DFT results

formula & system & functional & valence band maximum below the vacuum level [eV] \\
\hline
B$_2$CS & sheet & revTPSS & 4.75 \\